{"formula": "a regular O atom near the interface of amorphous HfO2 on amorphous In2O3", "case": "2.4 Å into the amorphous In2O3 from interface 1, total charge +1, reaction: O-H → H on another O, sought towards the channel's middle", "xc": "HSE", "remark": "one path at one site in one model; not checked against measurements", "forward barrier height [eV]": 0.32, "backward barrier [eV]": 1.56, "ΔE = E_final − E_initial [eV]": -1.24}
{"formula": "Si2N2O", "sg": "Cmc21", "case": "vacancy of N, net spin 1 μB at charge 0 and 0 μB at charge -1", "xc": "HISS", "remark": "the same atoms are lower as another defect; such values missed their lab check", "free-to-bound emission linewidth at 0 K (electron capture in charge state 0) [eV]": 0.67, "full width at half maximum of the emission band at 0 K for hole capture at charge -1 [eV]": 0.66}
{"formula": "Zn replacing Hf near the interface of an amorphous HfO₂ layer on amorphous InGaZn₄O₇", "case": "1.0 Å from interface 1 in a-HfO₂, coordinated by 5 O", "xc": "HISS", "remark": "one site in one model; a metastable level in HSE06; the glass itself may hold the carrier; the same calculation in HSE06 missed its lab check", "(0/-1) charge transition level above the a-InGaZn₄O₇ VBM [eV]": 2.50}
{"formula": "the gas-phase dissociation SiH2(SMe2)⁺ → SiH2⁺ + Me2S", "xc": "ωB97M-V//ωB97X-D3(BJ)", "remark": "not checked against measurements", "fragmentation energy at 0 K [eV]": 3.10}
{"formula": "Rh(CH₂CHCH₂)(CO)₂* + O* -> Rh(CO)₂* + CH₂CHCH₂O* on Rh (111)", "xc": "r2SCAN+rVV10//rev-vdW-DF2", "remark": "this method puts whole depositions too far uphill; the slab's lower magnetic state isn't used", "reaction energy for separately adsorbed reactants and products [eV]": 0.47}
{"formula": "single Li atom on defective monolayer h-BN (free-standing, single N vacancy)", "xc": "rev-vdW-DF2 on r2SCAN+rVV10 geometries", "remark": "the same calculation in r2SCAN+rVV10 missed its lab check", "binding energy at the global-minimum site with respect to the free atom, positive if bound [eV]": 1.60, "saddle-point energy for permeation relative to the free atom [eV]": 1.42, "energy of the lowest-energy site referenced to the adatom on the pristine sheet [eV]": -1.42, "transition-state energy of through-layer migration, adatom on the pristine layer as reference [eV]": 1.59}
{"formula": "gas-phase dissociative electron attachment e⁻ + SnMe2(OMe) → SnMe(OMe) + CH3⁻", "xc": "PBE0-D3(BJ)//ωB97X-D3(BJ)", "remark": "not checked against measurements", "thermochemical reaction threshold ΔE(0 K) [eV]": 1.35}
{"formula": "nitrogen replacing one titanium atom 4.6 Å below the C54 TiSi₂(131) surface terminated by silicon and titanium", "case": "lattice constants ordered a < b < c, nitrogen displaced from the site upon relaxation", "xc": "rev-vdW-DF2", "height of the nitrogen atom over the uppermost atoms of the pristine surface [Å]": -4.25, "displacement Δr of N from its nominal lattice site [Å]": 1.37, "nearest-neighbor N–Si distance [Å]": 1.74, "Bader net atomic charge Q(N) [e]": -1.97, "largest shift in a host atom's position [Å]": 0.22}